formula & case & method & remark & result \\
\hline
clean (110) surface of RuAl & C atom (in CH3Si; bonded to 3 H and Si) of reacted SiMeCl3 (split into CH3Si (on Al and Ru) and 3 × Cl (on Al and Ru)), adsorbed at a surface density of 1.00 × 10¹⁴ per cm² & RPBE ΔSCF on r2SCAN+rVV10 geometries & its lab check passed, but had no case like this; other products may be lower & core-level C 1s binding energy (from the Fermi level, calibrated to one measured line) 284.34 eV \\
bare Mo(110) & C atom (in C2H6N; bonded to 3 H and N; one of 2 alike) of the adsorbed product of the step SiMe3(NMe2) → SiMe3* + NMe2*, coverage 0.89 per nm² & PBEsol ΔSCF on r2SCAN+rVV10 geometries & its lab check passed, but had no case like this; the product may have lower forms & core-level C 1s binding energy (from the Fermi level, calibrated to one measured line) 285.31 eV \\
clean W(110) surface & C atom (in C3H9Si; bonded to 3 H and Si, and to W of the surface; one of 2 alike) of the adsorbed product of the step SiMe3(NMe2) → SiMe3* + NMe2*, adsorbed at a surface density of 0.88 × 10¹⁴ per cm² & r2SCAN ΔSCF on r2SCAN+rVV10 geometries & its lab check passed, but had no case like this; the product may have lower forms & core-level C 1s binding energy (from the Fermi level, calibrated to one measured line) 283.95 eV \\
pristine p(2×2)-reconstructed Si(100) with buckled dimers & C atom (bonded to F and 2 C, and to Si of the surface; one of 2 alike) of intact adsorbed hexafluorobutadiene, adsorbed at a surface density of 0.85 × 10¹⁴ per cm² & PBEsol ΔSCF on r2SCAN+rVV10 geometries & its lab check passed, but had no case like this & core-level C 1s binding energy (from the vacuum level of the adsorbate-free surface, calibrated to one measured line) 291.20 eV \\
bare Co(0001) & C atom (in C4H4S; bonded to H and C, and to 3 Co of the surface) of reacted thiophene (rearranged), coverage 1.19 per nm² & r2SCAN ΔSCF on r2SCAN+rVV10 geometries & its lab check passed, but had no case like this; other products may be lower & core-level C 1s binding energy (from the Fermi level, calibrated to one measured line) 283.58 eV \\
Ir(111), with a quarter layer of O in fcc hollows (2×2) & C atom (in CF; bonded to F, and to O and Ir of the surface) of reacted CF2 (split into CF (on Ir and O) and F (on Ir)), coverage 0.98 per nm² & PBEsol ΔSCF on r2SCAN+rVV10 geometries & its lab check passed, but had no case like this; other products may be lower & core-level C 1s binding energy (from the Fermi level, calibrated to one measured line) 287.23 eV \\
α-quartz SiO2(0001) with a geminal silanol surface concentration of 9.7 × 10¹⁴ cm⁻² & C atom (in C12H31N4W; bonded to 3 H and C; one of 6 alike) of reacted W(NtBu)2(NMe2)2 (turned into C12H31N4W (with H from the slab, on O)), adsorbed at a surface density of 0.70 × 10¹⁴ per cm² & HSE06 ΔSCF on r2SCAN+rVV10 geometries & its lab check passed, but had no case like this; other products may be lower & core-level C 1s binding energy (from the vacuum level of the adsorbate-free surface, calibrated to one measured line) 290.07 eV \\
gaseous trimethoxy(methyl)silane (SiMe(OMe)3) & C atom (bonded to 3 H and Si), isolated molecule & RPBE ΔSCF on r2SCAN+rVV10 geometries & - & core-level C 1s binding energy (from the vacuum level, calibrated to one measured line) 290.02 eV; core-level C 1s binding-energy shift (relative to C bonded to 4 H in gaseous CH4) -0.82 eV \\
β-Si3N4 (0001) with surface densities of 6.0 nm⁻² for NH2 and 6.0 nm⁻² for NH & C atom (in C10H24N3W; bonded to N and 3 C; one of 2 alike) of the adsorbed product of the step N-H* + W(NtBu)2(NMe2)2 → N-W(NtBu)2(NMe2)* + HNMe2, adsorbed at a surface density of 0.67 × 10¹⁴ per cm² & PBEsol ΔSCF on r2SCAN+rVV10 geometries & its lab check passed, but had no case like this; the product may have lower forms & core-level C 1s binding energy (from the vacuum level of the adsorbate-free surface, calibrated to one measured line) 290.22 eV \\
clean (100) surface of TiN & C atom (bonded to 2 H, C and S) of intact adsorbed HexSH, adsorbed at a surface density of 0.86 × 10¹⁴ per cm² & RPBE ΔSCF on r2SCAN+rVV10 geometries & its lab check passed, but had no case like this; the hole is probably overscreened in this small cell & core-level C 1s binding energy (from the Fermi level, calibrated to one measured line) 286.40 eV \\
gaseous N,N'-di-tert-butylacetamidine (HtBu-amd) & C atom (bonded to 2 N and C), free molecule & RPBE ΔSCF on r2SCAN+rVV10 geometries & - & core-level C 1s binding energy (from the vacuum level, calibrated to one measured line) 291.65 eV; core-level C 1s binding-energy shift (relative to C bonded to 4 H in gaseous CH4) 0.81 eV \\
bare Pnma-NiSi(010) (shortest cell edge along b) & C atom (bonded to H, O and 2 C) of intact adsorbed iPrOH, adsorbed at a surface density of 0.89 × 10¹⁴ per cm² & PBEsol ΔSCF on r2SCAN+rVV10 geometries & its lab check passed, but had no case like this; the thin slab distorts; the surface is metastable, as it has a lower form & core-level C 1s binding energy (from the Fermi level, calibrated to one measured line) 287.07 eV \\
bare Pt(111) & C atom (in C3H9Si; bonded to 3 H and Si; one of 3 alike) of reacted SiMe3Cl (split into C3H9Si (on Pt) and Cl (on Pt)), coverage 0.94 per nm² & RPBE ΔSCF on r2SCAN+rVV10 geometries & its lab check passed, but had no case like this; other products may be lower & core-level C 1s binding energy (from the Fermi level, calibrated to one measured line) 283.01 eV \\
clean amorphous InGaZnO4 surface & C atom (bonded to 3 H and C; 0.6 Å above the adsorbate-free surface's top heavy atom; one of 2 alike) of intact adsorbed AlEt3, adsorbed at a surface density of 0.86 × 10¹⁴ per cm² & PBEsol ΔSCF on r2SCAN+rVV10 geometries & its lab check passed, but had no case like this; one small patch, and a learned potential made the glass; at best metastable, as a reacted form is lower & core-level C 1s binding energy (from the vacuum level of the adsorbate-free surface, calibrated to one measured line) 289.66 eV \\
amorphous HfO2 with 6.7 OH per nm² & C atom (bonded to 3 H and O; one of 4 alike) of intact adsorbed Hf(OMe)4, coverage 0.84 per nm² & r2SCAN ΔSCF on r2SCAN+rVV10 geometries & its lab check passed, but had no case like this; one small patch, and a learned potential made the glass & core-level C 1s binding energy (from the vacuum level of the adsorbate-free surface, calibrated to one measured line) 290.65 eV \\
bare Ru(0001) & C atom (bonded to 3 H and Hf; one of 2 alike) of intact adsorbed HfCp2Me2, coverage 0.99 per nm² & r2SCAN ΔSCF on r2SCAN+rVV10 geometries & its lab check passed, but had no case like this; at best metastable, as a reacted form is lower; the hole is probably overscreened in this small cell; a charge-transfer final state, so the main line may lie higher & core-level C 1s binding energy (from the Fermi level, calibrated to one measured line) 283.61 eV \\
clean (110) surface of NiAl & C atom (in C4F4; bonded to F and 2 C) of reacted hexafluorobutadiene (split into 2 × F (on Al) and C4F4 (on Al and Ni)), adsorbed at a surface density of 1.08 × 10¹⁴ per cm² & RPBE ΔSCF on r2SCAN+rVV10 geometries & its lab check passed, but had no case like this; other products may be lower & core-level C 1s binding energy (from the Fermi level, calibrated to one measured line) 285.96 eV \\
gaseous bis(cyclopentadienyl)dimethyltitanium (TiCp2Me2) & C atom (bonded to 3 H and Ti; one of 2 alike), free molecule & r2SCAN ΔSCF on r2SCAN+rVV10 geometries & - & core-level C 1s binding energy (from the vacuum level, calibrated to one measured line) 288.34 eV; core-level C 1s binding-energy shift (relative to C bonded to 4 H in gaseous CH4) -2.50 eV; initial-state part of the C 1s shift (relative to C bonded to 4 H in gaseous CH4) -0.80 eV; final-state (screening) part of the C 1s shift (relative to C bonded to 4 H in gaseous CH4) -1.70 eV \\
surface-hydroxylated m-ZrO2(-111) (4.5 OH_br/nm²) & C atom (bonded to 2 C and O) of intact adsorbed hexafluoroacetylacetone (enol), adsorbed at a surface density of 0.75 × 10¹⁴ per cm² & PBEsol ΔSCF on r2SCAN+rVV10 geometries & its lab check passed, but had no case like this; at best metastable, as a reacted form is lower; a bond of the surface opens & core-level C 1s binding energy (from the vacuum level of the adsorbate-free surface, calibrated to one measured line) 291.87 eV \\
hydroxyl-terminated α-Al2O3(0001) at a bridging OH coverage of 15.3 nm⁻² & C atom (in C13H17HfO; bonded to 3 H and O) of the adsorbed product of the step O-H* + Hf(MeCp)2Me(OMe) → O-Hf(MeCp)2(OMe)* + CH4, adsorbed at a surface density of 0.73 × 10¹⁴ per cm² & HSE06 ΔSCF on r2SCAN+rVV10 geometries & its lab check passed, but had no case like this; the product may have lower forms & core-level C 1s binding energy (from the vacuum level of the adsorbate-free surface, calibrated to one measured line) 290.52 eV \\
bare CoSi2(111), ending in a Si-Co-Si trilayer & C atom (in C8H21N2Si; bonded to N and 3 C; C-N 1.48 Å, C-C 1.52 to 1.53 Å) of reacted SiH2(NHtBu)2 (split into C8H21N2Si (on Co and Si) and H (on Co and Si)), coverage 0.91 per nm² & RPBE ΔSCF on r2SCAN+rVV10 geometries & its lab check passed, but had no case like this; other products may be lower; the hole is probably overscreened in this small cell; a charge-transfer final state, so the main line may lie higher & core-level C 1s binding energy (from the Fermi level, calibrated to one measured line) 286.17 eV \\
bare Cu(111) & C atom (bonded to 2 N, and to Cu of the surface) of intact adsorbed 1,3-dimethylimidazol-2-ylidene, coverage 1.14 per nm² & RPBE ΔSCF on r2SCAN+rVV10 geometries & its lab check passed, but had no case like this & core-level C 1s binding energy (from the Fermi level, calibrated to one measured line) 285.66 eV \\
clean C54-TiSi2(001) & C atom (bonded to 3 H and Al) of intact adsorbed AlMe2Cl, adsorbed at a surface density of 0.64 × 10¹⁴ per cm² & RPBE ΔSCF on r2SCAN+rVV10 geometries & its lab check passed, but had no case like this; the thin slab distorts; the surface is metastable, as it has a lower form; at best metastable, as a reacted form is lower & core-level C 1s binding energy (from the Fermi level, calibrated to one measured line) 283.82 eV \\